DFT results

the Nb(110)/LiYF<sub>4</sub>(101) (scheelite type) interface was studied in r²SCAN+rVV10 (remark: this method failed a lab check: a work of adhesion's change between two substrates), where its ideal work of separation equals 0.71 J m-2, its work of adhesion W<sub>ad</sub> (at most 2γ_metal) equals 0.71 J m-2 and its contact angle equals 135 degrees.
a film of hexagonal Co(0001) on Mn5Si3-type Ti<sub>5</sub>Si<sub>3</sub>(0001) was studied in r²SCAN+rVV10, where its ideal work of separation equals 4.21 J m-2, its minimum atom–atom distance between film and substrate equals 2.27 Å and its work function of Co minus that of Ti<sub>5</sub>Si<sub>3</sub> equals 0.64 eV.
a film of tetragonal Pd<sub>4</sub>S(100) on tetragonal BaSrTi<sub>2</sub>O<sub>6</sub>(100) [perovskite (110)] was studied in r²SCAN+rVV10 (remark: this method failed a lab check: work of separation), where its ideal work of separation equals 1.10 J m-2.
a film of hexagonal AuSn(10-11) on tetragonal MoB(001) was studied in r²SCAN+rVV10, where its ideal work of separation equals 2.24 J m-2, its minimum atom–atom distance between film and substrate equals 2.46 Å and its work function of AuSn minus that of MoB equals -0.30 eV.
R3m GeTe(11-20) on P63/mmc BaAgP(10-12) was studied in r²SCAN+rVV10, where its ideal work of separation equals 1.13 J m-2, its minimum atom–atom distance between film and substrate equals 2.38 Å and its interface dipole equals 1.47 eV.
Within r²SCAN+rVV10, the Ru(0001)/HfO<sub>2</sub>(210) (polar orthorhombic hafnia structure) interface (remark: this method failed a lab check: a work of adhesion's change between two substrates) is found to have an ideal work of separation of 1.65 J m-2, a work of adhesion W<sub>ad</sub> (at most 2γ_metal) of 1.65 J m-2 and a contact angle of 119 degrees.
Within r²SCAN+rVV10, a film of tetragonal Zr<sub>2</sub>Ni(110) on cubic Si(100) (remark: this method failed a lab check: work of separation) is found to have an ideal work of separation of 4.06 J m-2.
Within r²SCAN+rVV10, Cu(111) on HfO2(101) (tetragonal zirconia structure) (remark: this method failed a lab check: a work of adhesion's change between two substrates) is found to have an ideal work of separation of 0.90 J m-2, a work of adhesion W<sub>ad</sub> (at most 2γ_metal) of 0.90 J m-2 and a contact angle of 121 degrees.